Relaxed structures from a DFT study of Pd on In's site in InAl3As4 (P-43m)

They can include metastable forms and reference structures, such as a clean host or a free molecule. Learned potentials proposed many of the starting structures, and made any amorphous part.

A periodic cell (Al18As24In5Pd, net moment 3 μB), relaxed in DD-RSH-CAM:
48
Lattice="-5.7807 -5.7807 5.7807 -5.7807 5.7807 5.7807 -5.7807 0 -11.5614" pbc="T T T"
Al -8.65 0.014 -8.686
As -7.297 1.524 -7.275
Al -8.689 -2.906 -5.8
In -5.785 0.001 -5.78
Al -8.695 2.918 -5.771
As -10.123 -4.337 -4.347
As -7.298 -1.518 -4.286
As -10.053 1.501 -4.277
Al -11.576 -2.909 -2.915
Al -8.666 -0.005 -2.894
Al -2.869 -0.002 -2.871
Al -11.547 2.917 -2.919
Al -5.778 2.887 -2.89
As -7.293 -4.281 -1.52
As -10.052 -1.525 -1.525
As -4.281 -1.503 -1.509
As -13.062 1.525 -1.529
As -7.281 1.498 -1.499
As -10.053 4.284 -1.506
Al -8.669 -2.898 -0.004
In -11.561 -0.003 -0.029
In -5.773 -0.002 0.019
Al -8.669 2.893 -0.003
As -1.443 -1.435 1.44
As -10.046 -4.279 1.513
As -13.056 -1.499 1.501
As -7.284 -1.522 1.516
As -10.057 1.499 1.493
As -4.279 1.527 1.525
As -7.284 4.287 1.497
Al -5.766 -2.909 2.908
Al -14.469 -0.002 2.864
Al -8.672 -0.005 2.886
Al -11.564 2.887 2.881
Al -5.795 2.919 2.913
As -7.216 -4.338 4.343
As -10.038 -1.523 4.274
As -4.263 -1.498 4.26
As -7.288 1.501 4.272
Pd -5.782 -5.778 5.782
Al -8.648 -2.906 5.795
In -11.549 -0.002 5.767
In -5.778 -0.001 5.776
Al -8.646 2.916 5.767
As -7.295 -1.493 7.296
As -10.046 1.522 7.271
Al -8.692 0.015 8.682
As -10.122 -1.431 10.121

A periodic cell (Al18As24In5Pd, charge -1, net moment 2 μB), relaxed in DD-RSH-CAM:
48
Lattice="-5.7807 -5.7807 5.7807 -5.7807 5.7807 5.7807 -5.7807 0 -11.5614" pbc="T T T"
As -7.289 1.518 -7.286
Al -8.709 -2.937 -5.787
In -5.779 0 -5.792
Al -8.683 2.946 -5.822
As -10.16 -4.395 -4.418
As -13.046 -1.511 -4.294
As -7.307 -1.515 -4.297
As -10.059 1.551 -4.292
Al -11.548 -2.954 -2.958
Al -5.793 -2.885 -2.896
Al -14.418 0.004 -2.921
Al -8.684 0.015 -2.914
Al -11.596 2.968 -2.944
Al -2.848 0.022 -2.836
As -7.302 -4.284 -1.523
As -10.057 -1.53 -1.543
As -4.279 -1.504 -1.511
As -15.801 -1.385 -1.503
As -13.05 1.532 -1.538
As -7.281 1.5 -1.505
As -10.045 4.281 -1.522
Al -8.67 -2.887 -0.001
In -11.564 -0.004 -0.035
In -5.772 -0.004 0.024
Al -8.669 2.898 -0.002
As -10.04 -4.285 1.518
As -13.059 -1.501 1.504
As -7.278 -1.528 1.536
As -1.533 -1.375 1.494
As -10.058 1.5 1.499
As -4.291 1.531 1.532
As -7.293 4.286 1.515
Al -14.492 0.021 2.831
Al -11.549 -2.884 2.888
Al -8.655 0.015 2.906
Al -2.921 0.004 2.916
Al -5.746 2.967 2.937
Al -5.793 -2.956 2.953
As -10.032 -1.515 4.288
As -4.292 -1.514 4.286
As -7.282 1.551 4.287
As -7.186 -4.393 4.417
Al -8.634 -2.934 5.783
In -11.558 0.001 5.781
In -5.779 0.012 5.776
Al -8.654 2.948 5.819
Pd -5.777 5.619 5.772
As -10.05 1.518 7.282

A periodic cell (Al18As24In5Pd, charge -2, net moment 1 μB), relaxed in DD-RSH-CAM:
48
Lattice="-5.7807 -5.7807 5.7807 -5.7807 5.7807 5.7807 -5.7807 0 -11.5614" pbc="T T T"
As -7.334 1.509 -7.302
In -5.824 -0.01 -5.822
Al -8.732 2.96 -5.849
Al -8.744 -2.989 -5.745
As -10.112 -4.431 -4.312
As -7.32 -1.526 -4.3
As -10.078 1.541 -4.299
Al -11.537 -2.982 -2.951
Al -5.799 -2.884 -2.89
Al -8.701 0.006 -2.922
Al -2.9 0.025 -2.91
Al -11.632 2.95 -2.947
As -7.273 -4.281 -1.481
As -10.077 -1.52 -1.534
As -4.271 -1.512 -1.523
As -13.075 1.506 -1.528
As -7.298 1.495 -1.519
As -10.066 4.258 -1.522
Al -8.683 -2.879 -0.006
In -11.584 -0.01 -0.02
In -5.777 -0.011 0.001
Al -8.682 2.889 -0.007
As -10.093 -4.283 1.467
As -13.092 -1.509 1.504
As -7.283 -1.52 1.517
As -1.472 -1.362 1.458
As -10.066 1.495 1.505
As -4.286 1.505 1.51
As -7.296 4.261 1.504
Al -5.826 -2.985 2.936
Al -11.568 -2.884 2.873
Al -2.918 -0.051 2.886
Al -14.464 0.027 2.893
Al -8.662 0.004 2.905
Al -5.732 2.948 2.926
As -7.252 -4.436 4.299
As -4.304 -1.556 4.288
As -10.043 -1.529 4.281
As -7.287 1.541 4.281
Al -8.618 -2.987 5.728
In -11.538 -0.01 5.8
In -5.79 -0.015 5.769
Al -8.631 2.959 5.832
Pd -5.787 5.768 5.769
As -7.275 -1.553 7.255
As -10.03 1.509 7.284
Al -8.663 -0.05 8.656
As -10.108 -1.368 10.079

A periodic cell (Al18As24In5Pd, charge -3), relaxed in DD-RSH-CAM:
48
Lattice="-5.7807 -5.7807 5.7807 -5.7807 5.7807 5.7807 -5.7807 0 -11.5614" pbc="T T T"
As -7.305 1.487 -7.324
Al -8.737 2.912 -5.876
In -5.791 -0.003 -5.824
Al -8.752 -2.954 -5.733
As -10.168 -4.366 -4.367
As -7.295 -1.504 -4.293
As -10.076 1.517 -4.289
Al -11.533 -2.949 -2.957
Al -5.792 -2.873 -2.878
Al -8.696 0.003 -2.911
Al -11.66 2.905 -2.94
Al -2.833 0.062 -2.847
As -7.301 -4.283 -1.501
As -10.084 -1.501 -1.511
As -4.236 -1.522 -1.516
As -13.111 1.485 -1.5
As -7.293 1.506 -1.519
As -10.068 4.25 -1.546
Al -8.682 -2.871 -0.004
In -11.606 -0.01 0.001
In -5.755 -0.009 -0.022
Al -8.682 2.906 -0.007
As -10.068 -4.285 1.489
As -13.126 -1.519 1.498
As -7.276 -1.497 1.495
As -10.072 1.506 1.503
As -4.251 1.484 1.483
As -7.294 4.252 1.529
Al -2.839 -0.09 2.816
Al -14.53 0.063 2.83
Al -11.575 -2.872 2.862
Al -5.829 -2.949 2.939
Al -8.669 0.003 2.894
Al -5.705 2.901 2.921
As -7.196 -4.363 4.349
As -10.069 -1.506 4.276
As -4.274 -1.524 4.26
As -7.29 1.517 4.273
As -4.392 4.342 4.359
Al -8.611 -2.952 5.717
In -11.572 -0.002 5.803
In -5.79 -0.037 5.77
Al -8.625 2.915 5.861
As -7.181 4.351 7.178
As -7.305 -1.521 7.283
As -10.059 1.487 7.306
Al -8.742 -0.087 8.727
Pd -11.567 -0.001 11.542

A periodic cell (Al18As24In5Pd, charge +3), relaxed in DD-RSH-CAM:
48
Lattice="-5.7807 -5.7807 5.7807 -5.7807 5.7807 5.7807 -5.7807 0 -11.5614" pbc="T T T"
Al -8.667 0.094 -8.664
As -7.314 1.551 -7.238
Al -8.659 -2.881 -5.871
Pd -11.569 -5.765 -5.768
In -5.791 -0.002 -5.746
Al -8.684 2.927 -5.686
As -10.134 -4.362 -4.369
As -7.324 -1.549 -4.288
As -10.037 1.479 -4.271
As -13.092 -1.466 -4.247
Al -11.642 -2.89 -2.895
Al -2.901 -0.073 -2.888
Al -8.655 -0.027 -2.885
Al -11.452 2.93 -2.921
Al -5.768 2.86 -2.871
As -10.036 -1.571 -1.55
As -13.027 1.563 -1.565
As -7.313 -4.285 -1.549
As -4.332 -1.499 -1.511
As -7.285 1.488 -1.498
As -10.049 4.299 -1.476
As -15.921 -1.387 -1.411
In -11.529 -0.007 -0.059
Al -8.666 -2.928 -0.003
In -5.802 -0.002 0.046
Al -8.668 2.87 -0.006
As -1.442 -1.408 1.423
As -10.026 -4.283 1.538
As -7.292 -1.566 1.538
As -13.003 -1.495 1.5
As -10.049 1.49 1.492
As -7.29 4.304 1.466
As -4.314 1.566 1.567
Al -5.703 -2.893 2.886
Al -14.435 -0.077 2.879
Al -8.681 -0.032 2.875
Al -11.575 2.86 2.86
Al -5.892 2.935 2.915
As -4.248 -1.476 4.24
As -10.01 -1.558 4.274
As -7.303 1.477 4.264
As -7.204 -4.365 4.368
In -11.539 -0.009 5.73
Al -8.659 2.92 5.681
In -5.777 0.014 5.775
Al -8.674 -2.884 5.868
As -10.032 1.545 7.238
Al -8.672 0.095 8.66

A periodic cell (Al18As24In5Pd, charge -1), relaxed in DD-RSH-CAM:
48
Lattice="-5.7807 -5.7807 5.7807 -5.7807 5.7807 5.7807 -5.7807 0 -11.5614" pbc="T T T"
As -7.357 1.553 -7.271
Al -8.739 -3.026 -5.76
In -5.851 -0.005 -5.81
Al -8.727 3.032 -5.813
As -10.077 -4.529 -4.285
As -7.343 -1.549 -4.305
As -10.072 1.576 -4.303
Al -11.536 -3.017 -2.953
Al -14.364 0.007 -2.963
Al -2.941 -0.007 -2.956
Al -11.589 3.02 -2.955
Al -5.796 -2.887 -2.895
Al -8.698 0.015 -2.931
As -10.061 -1.542 -1.559
As -13.029 1.546 -1.556
As -7.243 -4.274 -1.464
As -4.295 -1.492 -1.522
As -7.292 1.49 -1.516
As -10.053 4.279 -1.487
Al -8.67 -2.879 -0.001
In -11.548 0 -0.042
In -5.787 -0.001 0.034
Al -8.669 2.88 -0.002
As -10.099 -4.276 1.459
As -13.043 -1.488 1.516
As -1.499 -1.237 1.498
As -10.048 1.491 1.514
As -7.285 4.283 1.481
As -7.274 -1.541 1.553
As -4.31 1.545 1.55
Al -5.803 -3.021 2.948
Al -11.547 -2.887 2.889
Al -8.641 0.014 2.924
Al -5.751 3.021 2.946
Al -14.399 -0.007 2.951
Al -2.975 0.008 2.956
As -7.266 -4.531 4.285
As -9.996 -1.55 4.296
As -4.315 -1.574 4.311
As -7.268 1.576 4.296
Al -8.602 -3.024 5.754
In -11.488 -0.004 5.798
In -5.779 0.009 5.776
Al -8.611 3.03 5.809
Pd -5.777 5.762 5.777
As -7.242 -1.571 7.243
As -9.984 1.551 7.265
As -10.058 -1.242 10.053

A periodic cell (Al18As24In5Pd, charge +1, net moment 2 μB), relaxed in DD-RSH-CAM:
48
Lattice="-5.7807 -5.7807 5.7807 -5.7807 5.7807 5.7807 -5.7807 0 -11.5614" pbc="T T T"
As -7.33 1.552 -7.253
Al -8.695 -2.947 -5.822
In -5.815 -0.004 -5.776
Al -8.702 2.971 -5.746
As -10.106 -4.425 -4.32
As -13.061 -1.514 -4.279
As -7.33 -1.549 -4.297
As -10.054 1.522 -4.287
Al -11.592 -2.943 -2.918
Al -8.675 -0.008 -2.908
Al -2.916 -0.042 -2.914
Al -5.768 2.876 -2.881
Al -11.515 2.967 -2.936
As -10.05 -1.553 -1.55
As -13.029 1.551 -1.563
As -7.282 -4.285 -1.51
As -4.314 -1.498 -1.516
As -7.288 1.486 -1.507
As -10.05 4.289 -1.483
Al -8.67 -2.908 -0.003
In -11.539 -0.001 -0.047
In -5.795 -0.003 0.037
Al -8.668 2.875 -0.003
As -10.058 -4.285 1.504
As -7.285 -1.554 1.543
As -13.025 -1.493 1.507
As -1.47 -1.332 1.463
As -10.048 1.489 1.503
As -7.287 4.293 1.476
As -4.312 1.551 1.555
Al -5.75 -2.948 2.915
Al -14.423 -0.042 2.907
Al -8.662 -0.009 2.899
Al -2.925 0.058 2.925
Al -11.575 2.874 2.872
Al -5.824 2.968 2.927
As -7.243 -4.427 4.325
As -10.008 -1.551 4.285
As -4.277 -1.52 4.273
As -7.285 1.523 4.279
Al -8.636 2.97 5.739
Pd -5.781 -5.776 5.781
Al -8.645 -2.943 5.817
In -11.518 -0.004 5.763
In -5.778 0.009 5.775
As -10.01 1.55 7.25
Al -8.636 0.054 8.632
As -10.094 -1.334 10.096

A periodic cell (Al18As24In5Pd, net moment 1 μB), relaxed in DD-RSH-CAM:
48
Lattice="-5.7807 -5.7807 5.7807 -5.7807 5.7807 5.7807 -5.7807 0 -11.5614" pbc="T T T"
As -7.325 1.55 -7.254
Al -8.723 -2.982 -5.804
In -5.813 -0.003 -5.778
Al -8.695 3.008 -5.792
As -10.164 -4.491 -4.403
As -13.021 -1.536 -4.316
As -7.341 -1.547 -4.306
As -10.063 1.575 -4.296
Al -11.565 -2.99 -2.957
Al -14.348 0.05 -2.993
Al -5.801 -2.895 -2.905
Al -8.69 0.013 -2.924
Al -2.883 -0.014 -2.878
Al -11.568 3.018 -2.949
As -10.056 -1.555 -1.567
As -13.023 1.556 -1.565
As -7.293 -4.285 -1.517
As -4.308 -1.493 -1.519
As -15.767 -1.273 -1.549
As -7.287 1.49 -1.508
As -10.049 4.291 -1.493
In -11.544 -0.003 -0.053
Al -8.67 -2.894 -0.001
In -5.792 -0.004 0.044
Al -8.668 2.885 -0.002
As -10.05 -4.286 1.512
As -13.031 -1.488 1.511
As -1.571 -1.265 1.539
As -10.052 1.491 1.503
As -7.288 4.297 1.486
As -7.28 -1.554 1.561
As -4.32 1.556 1.558
Al -11.541 -2.893 2.898
Al -14.457 -0.015 2.873
Al -8.65 0.012 2.917
Al -5.774 3.017 2.941
Al -5.776 -2.992 2.953
Al -2.991 0.055 2.987
As -9.997 -1.548 4.297
As -4.316 -1.538 4.307
As -7.277 1.574 4.291
As -7.182 -4.492 4.404
Al -8.618 -2.98 5.799
In -11.523 0 5.767
In -5.778 0.033 5.776
Al -8.643 3.007 5.788
Pd -5.777 5.518 5.776
As -10.015 1.548 7.252

A periodic cell (Al18As24In5Pd, charge +1, net moment 4 μB), relaxed in HSE06 with forces of up to 0.13 eV/Å left:
48
Lattice="-5.7807 -5.7807 5.7807 -5.7807 5.7807 5.7807 -5.7807 0 -11.5614" pbc="T T T"
As -10.043 -1.49 -7.296
As -7.302 1.538 -7.282
Al -8.701 -2.909 -5.798
In -5.788 -0.002 -5.784
Al -8.702 2.919 -5.773
As -10.13 -4.332 -4.353
As -7.299 -1.518 -4.291
As -10.048 1.498 -4.278
Al -11.577 -2.911 -2.925
Al -5.794 -2.889 -2.896
Al -14.472 -0.004 -2.867
Al -8.669 -0.016 -2.893
Al -2.863 0.013 -2.863
Al -11.538 2.907 -2.919
Al -5.779 2.89 -2.893
As -7.287 -4.281 -1.516
As -10.055 -1.532 -1.525
As -4.273 -1.497 -1.508
As -13.061 1.535 -1.526
As -7.289 1.507 -1.499
As -10.055 4.3 -1.513
Al -8.67 -2.906 0.001
In -11.551 -0.013 -0.02
In -5.779 -0.009 0.012
Al -8.668 2.905 0.004
As -10.052 -4.279 1.512
As -13.065 -1.493 1.5
As -7.279 -1.53 1.517
As -10.054 1.507 1.5
As -4.282 1.543 1.521
As -7.279 4.299 1.507
Al -5.76 -2.912 2.922
Al -14.473 0.014 2.855
Al -8.671 -0.018 2.888
Al -2.874 0.005 2.87
Al -5.793 2.922 2.925
As -7.21 -4.332 4.347
As -10.04 -1.523 4.278
As -7.288 1.5 4.271
Pd -5.784 -5.775 5.782
Al -8.641 -2.907 5.79
In -11.544 -0.005 5.768
In -5.778 -0.006 5.774
Al -8.65 2.904 5.763
As -7.214 4.347 7.21
As -7.298 -1.487 7.293
As -10.038 1.527 7.283
As -10.13 -1.419 10.132

A periodic cell (Al18As24In5Pd, charge +1, net moment 2 μB), relaxed in HSE06:
48
Lattice="-5.7807 -5.7807 5.7807 -5.7807 5.7807 5.7807 -5.7807 0 -11.5614" pbc="T T T"
As -10.045 -1.502 -7.287
As -7.306 1.538 -7.268
Al -8.673 -2.9 -5.808
In -5.795 0.008 -5.771
Al -8.691 2.955 -5.763
As -10.109 -4.334 -4.322
As -13.058 -1.503 -4.269
As -7.307 -1.512 -4.288
As -10.054 1.525 -4.294
Al -11.576 -2.9 -2.894
Al -2.902 -0.062 -2.888
Al -8.676 0.004 -2.896
Al -5.774 2.88 -2.881
Al -11.52 2.969 -2.949
As -13.049 1.56 -1.558
As -7.287 -4.285 -1.511
As -10.043 -1.524 -1.514
As -4.326 -1.516 -1.525
As -7.28 1.485 -1.495
As -10.057 4.304 -1.503
Al -8.666 -2.91 0.008
Pd -17.306 -0.011 0.027
In -11.55 0.023 -0.045
In -5.79 -0.022 0.036
Al -8.68 2.88 -0.018
As -1.502 -1.352 1.403
As -10.04 -4.291 1.526
As -13.034 -1.484 1.498
As -10.046 1.491 1.502
As -4.32 1.533 1.548
As -7.298 4.285 1.47
As -7.277 -1.563 1.557
Al -5.723 -2.951 2.931
Al -14.441 -0.016 2.881
Al -8.666 -0.017 2.899
Al -2.913 0.058 2.902
Al -11.582 2.87 2.864
Al -5.832 2.943 2.905
As -10.015 -1.55 4.292
As -7.29 1.511 4.274
As -7.225 -4.443 4.388
Al -8.668 2.937 5.722
Al -8.656 -2.93 5.844
In -11.541 -0.009 5.759
In -5.78 0.009 5.776
As -10.023 1.527 7.25
Al -8.651 0.045 8.643
As -10.114 -1.388 10.069

A periodic cell (Al18As24In5Pd, charge -2, atomic moments summing to 0.7 μB), relaxed in r2SCAN with forces of up to 0.11 eV/Å left:
48
Lattice="-5.7807 -5.7807 5.7807 -5.7807 5.7807 5.7807 -5.7807 0 -11.5614" pbc="T T T"
Al -8.598 -0.038 -8.696
As -10.045 -1.486 -7.294
As -7.304 1.527 -7.26
In -11.562 -0.019 -5.77
In -5.791 0.013 -5.776
Al -8.763 2.928 -5.822
Al -8.763 -2.922 -5.738
As -10.233 -4.302 -4.34
As -7.302 -1.506 -4.268
As -10.084 1.516 -4.255
As -12.956 4.334 -4.301
Al -11.579 -2.887 -2.898
Al -5.781 -2.861 -2.863
Al -8.688 0.01 -2.887
Al -11.641 2.887 -2.879
Al -2.789 0.059 -2.825
As -7.314 -4.275 -1.516
As -10.08 -1.488 -1.486
As -4.219 -1.499 -1.5
As -13.13 1.489 -1.471
As -7.287 1.518 -1.499
As -10.077 4.266 -1.502
Al -8.675 -2.869 0.006
In -11.62 -0.001 0.024
In -5.74 0.003 -0.016
Al -8.678 2.912 0.015
As -10.04 -4.27 1.53
As -13.133 -1.504 1.521
As -7.276 -1.475 1.496
As -10.083 1.514 1.513
As -4.228 1.483 1.484
As -7.271 4.273 1.518
Al -14.565 0.056 2.839
Al -11.576 -2.864 2.882
Al -5.786 -2.887 2.907
Al -8.671 0.019 2.898
Al -5.714 2.883 2.892
As -10.052 -1.502 4.277
As -7.271 1.513 4.273
As -4.396 4.324 4.318
As -7.132 -4.291 4.356
Al -8.599 -2.917 5.754
In -11.559 0.014 5.785
Al -8.589 2.928 5.841
Pd -5.791 5.763 5.782
As -7.316 -1.477 7.307
As -10.049 1.523 7.283
Al -8.757 -0.04 8.719
